Calculated properties

When Mg solute at the Σ5(210)[001] STGB in bcc Mo (solute coverage of one atom per 0.89 nm²) is calculated with GGA-PBEsol (remark: the same calculation in r2SCAN missed its lab check), the solute binding energy at the most stable site relative to a substitutional site in bulk Mo, negative if bound is -0.52 eV.